Simulation summary

α-cristobalite SiO$_2$(101) with a single-silanol density of 4.9 nm⁻², band of the O-H stretch of OH bonded to Hf (the highest in wavenumber of 3 such; one mode per cell) at the reacting site before the step Hf-O-H* + Ti(OMe)4 → Hf-O-Ti(OMe)3* + MeOH (earlier: HfCl4 binds at O-H and loses Cl as HCl, then H2O replaces the grafted group's Cl with OH, releasing HCl (three times)), computational cell 1.6 nm² in area / PBEsol / mean length of the stretching bonds: 0.964 Å